Computed values

Task: estimate the PBEsol+DMFT result for rhombohedral Mg2AlVO6 (R3).
Answer: maximum dynamically screened moment of a d shell in the paramagnetic state 0.000 μ_B and max. d-shell μ_inst 1.432 μ_B

Task: estimate the PBEsol+DMFT result for tetragonal CoPtNi2 (P4/mmm).
Answer: maximum dynamically screened moment of a d shell in the paramagnetic state 1.369 μ_B, max. d-shell μ_inst 1.804 μ_B and mass enhancement factor 2.645

Task: estimate the PBEsol+DMFT result for cubic Ba2ZrPdO6 (Fm-3m).
Answer: maximum dynamically screened moment of a d shell in the paramagnetic state 0.000 μ_B and max. d-shell μ_inst 1.101 μ_B

Task: estimate the PBEsol+DMFT result for rhombohedral NiPbH6 (R-3m) (-1.2% biaxial strain in the (10-10) plane).
Answer: maximum dynamically screened moment of a d shell in the paramagnetic state 0.000 μ_B and max. d-shell μ_inst 1.001 μ_B

Q: What does PBEsol+DMFT give for rock-salt CoO (-1.6% biaxial strain in the (110) plane) (remark: not the ground state)?
A: The maximum dynamically screened moment of a d shell in the paramagnetic state is 2.858 μ_B and the max. d-shell μ_inst is 2.883 μ_B.

Q: What does PBEsol+DMFT give for orthorhombic Ba2VO3H (Immm) (at 3 GPa)?
A: The maximum dynamically screened moment of a d shell in the paramagnetic state is 1.964 μ_B and the max. d-shell μ_inst is 2.214 μ_B.

Task: estimate the PBEsol+DMFT result for trigonal TiSn2S6 (P-31m).
Answer: maximum dynamically screened moment of a d shell in the paramagnetic state 0.014 μ_B and max. d-shell μ_inst 1.383 μ_B

Q: What does PBEsol+DMFT give for orthorhombic AgCu2MnSe4 (Ama2)?
A: The maximum dynamically screened moment of a d shell in the paramagnetic state is 3.697 μ_B and the max. d-shell μ_inst is 3.882 μ_B.

Task: estimate the PBEsol+DMFT result for Nb2Co3Al3 (P4mm).
Answer: maximum dynamically screened moment of a d shell in the paramagnetic state 0.227 μ_B, max. d-shell μ_inst 1.736 μ_B and mass enhancement factor 1.376

Q: What does PBEsol+DMFT give for orthorhombic AgTlMnTe2 (F222)?
A: The maximum dynamically screened moment of a d shell in the paramagnetic state is 4.783 μ_B and the max. d-shell μ_inst is 4.807 μ_B.

Q: What does PBEsol+DMFT give for trigonal Sr3MgFe2O9 (P-3m1) (-3% biaxial strain in the (0001) plane)?
A: The maximum dynamically screened moment of a d shell in the paramagnetic state is 2.825 μ_B and the max. d-shell μ_inst is 3.096 μ_B.

Task: estimate the PBEsol+DMFT result for trigonal TaW4MoN6 (P3m1).
Answer: maximum dynamically screened moment of a d shell in the paramagnetic state 0.180 μ_B, max. d-shell μ_inst 1.763 μ_B and mass enhancement factor 1.032

Task: estimate the PBEsol+DMFT result for orthorhombic Ti2FeCo2 (Immm) (+2% uniaxial strain along [001], other dimensions held).
Answer: maximum dynamically screened moment of a d shell in the paramagnetic state 1.122 μ_B, max. d-shell μ_inst 2.040 μ_B and mass enhancement factor 1.951

Task: estimate the PBEsol+DMFT result for Zr4NiPdP2 (Pm).
Answer: maximum dynamically screened moment of a d shell in the paramagnetic state 0.058 μ_B, max. d-shell μ_inst 1.053 μ_B and mass enhancement factor 1.044

Task: estimate the PBEsol+DMFT result for orthorhombic TiCo2PtAl2 (Amm2) (on the lattice of TiCo2NiAl2).
Answer: maximum dynamically screened moment of a d shell in the paramagnetic state 0.354 μ_B, max. d-shell μ_inst 1.585 μ_B and mass enhancement factor 1.496

Q: What does PBEsol+DMFT give for trigonal TiTa3Co7Cu (P3m1)?
A: The maximum dynamically screened moment of a d shell in the paramagnetic state is 0.348 μ_B, the max. d-shell μ_inst is 1.629 μ_B and the mass enhancement factor is 1.386.